First-principles data

r²SCAN+rVV10 run on rhombohedral TlRuO₃ (space group R3̄, #148) finished: electron eff. mass (ab plane) = 5.9 m_0, electron effective mass along the c axis = 4.9 m_0
r²SCAN+rVV10 run on trigonal TlAgZrCl₆ (space group P3̄1c, #163) finished: electron eff. mass (ab plane) = 1.9 m_0, electron effective mass along the c axis = 1.8 m_0